DFT results

AlGa2YN4 (Pmm2) / DFT-HSE06 / a-axis length: 3.292 angstrom / unit-cell edge length b: 6.840 angstrom / c: 4.444 angstrom / ρ: 5.167 g/cm³ / average nearest-neighbor distance ⟨dNN⟩: 1.958 angstrom / average distance from Ga to its 4 nearest neighbors: 1.984 angstrom
Al2Se2Te (I41md), -4.5% uniaxial strain along [100], other dimensions held / DFT-PBEsol / εs: 9
ordered GaP0.2As0.8 (I-4) / DFT-PBEsol (remark: without LO-TO splitting) / top zone-centre optical mode: 349 cm⁻¹
In3BSbAs3 (Amm2) / DFT-HSE06 / me*: 0.04 m_0
ordered HgS0.6Se0.4 (R3m) / DFT-PBEsol / bulk elastic modulus: 56 GPa
Pd4AuCu (P4/mmm) / HSE12s / computed VBM–CBM gap: 0.0 eV
ordered Cs0.25Rb0.75Cl2 (Cm), at the lattice parameters of CsRb3Br8 / DFT-HSE06 / computed VBM–CBM gap: 3.5 eV
BiAlCdS (R3m) / DFT-HSE06 / computed VBM–CBM gap: 0.2 eV
CdSnAsSb (R3m) / BLYP / elastic constant C33: 54.60 GPa / elastic constant C44: 11.23 GPa / Poisson's ratio (Voigt–Reuss–Hill average): 0.295 / longitudinal sound speed in the polycrystalline material: 3.269 km s⁻¹ / transverse sound velocity vt of the polycrystalline aggregate: 1.762 km s⁻¹ / Debye temperature from elastic constants: 179.3 K
Hf5Co3 (P4/mmm) / SevenNet-0 (machine-learned potential) / mean atomic volume: 17 Å³ per atom
Al3GaInP5 (R3m) / r²SCAN+rVV10 / mean atomic volume: 21 Å³ per atom
NbTiSi2As2 (P4mm) / DFT-r2SCAN / mean atomic volume: 16 Å³ per atom
BiCs4AsSb4 (Fmm2), at the lattice parameters of Fr4BiAsSb4 / PET-MAD-S 1.6 (machine-learned potential) (remark: without LO-TO splitting) / top zone-centre optical mode: 219 cm⁻¹
ordered Ba0.5Ca0.5S (P6_3/mmc) / AM05 / computed VBM–CBM gap: 2.0 eV
AlZnAuTi (F-43m) / DFT-PBEsol / density of states within about 0.2 eV of the Fermi energy: 0.928 states/eV per atom / Fermi-surface average of vF: 2.335 10⁵ m/s / G_Hill: 18.31 GPa / Young's modulus E in the Hill approximation: 52.54 GPa / elastic constant C11: 136.9 GPa / elastic constant C12: 133.1 GPa
B3 BeSe, (111) in-plane biaxial strain of +2.4% / SevenNet-l3i5 (machine-learned potential) / mean atomic volume: 18 Å³ per atom
CsAgAsCl6 (C2) / DFT-r2SCAN (remark: doubtful: two programs disagree under PBEsol) / c: 7.535 angstrom
AlZnCuTi (F-43m) / DFT-r2SCAN / mean atomic volume: 14 Å³ per atom
AuKO2 (C2/m) / DFT (LDA) (remark: doubtful: it includes the strain energy of another functional's geometry) / formation energy from the elements: -1.0 eV atom⁻¹
RhTa (P2/m) / DFT-PBEsol / mean atomic volume: 15 Å³ per atom
NiIr5 (P4/mmm) / SevenNet-0 (machine-learned potential) / max. Γ phonon freq. (computed cell): 195.4 cm⁻¹
Zn2CuPd3 (P4/mmm) / DFT-r2SCAN / ρ: 10.42 g/cm³ / average nearest-neighbor distance ⟨dNN⟩: 2.598 angstrom / a-axis length: 3.039 angstrom / c: 8.863 angstrom / average nearest-neighbor distance at the 9-coordinate Zn site: 2.644 angstrom
SrSi2 (R-3m) / DFT-HSE06 (remark: doubtful: it includes the strain energy of another functional's geometry) / energy per atom referenced to the I41/amd structure: -19.08 meV atom⁻¹
Zn5MgTe2Se4 (Cm) / DFT-PBEsol / bulk elastic modulus: 55 GPa